DFT results

Formula; Symmetry; System; Functional; Remark; Result
alpha-ThSi2-type LaSi2; I41/amd; Ga substituting for Si, 1 in 20; r2SCAN+SOC; doubtful: it includes the strain energy of another functional's geometry; substitution energy -0.31 eV
calcium diantimonide; -; (010) film, about 9 Å thick, with Mg for the outermost Ca; r²SCAN; -; work function 4.29 eV
yttrium nickel borocarbide; I4/mmm; (100) face, 5.3 Å film; GGA-PBE; doubtful: it includes the strain energy of another functional's geometry; surface energy 2.17 J/m²
BiSbSeTe₂; P2/m; sheet, 1 layer; PBE+D3(BJ); -; theoretical band gap 0.73 eV
anti-Th3P4-type La₄Bi₃; -; Y-on-La substitution, 1 in 16; LDA; -; density of states within about 0.4 eV of the Fermi level 1.036 states/eV per atom
MgZn₂S₃; P3m1; (112̄0) face, 7.7 Å film; HSE; -; ionization potential 6.86 eV
Ta₂Si₃C₅; P3m1; B-on-C substitution (site 5 of 5), 20% B; revPBE; doubtful; density of states within about 0.4 eV of the Fermi level 0.288 states/eV per atom
Si3C; R3m; -; GGA-PBEsol; -; "lattice constant a 3.292 Å; lattice constant c 18.05 Å"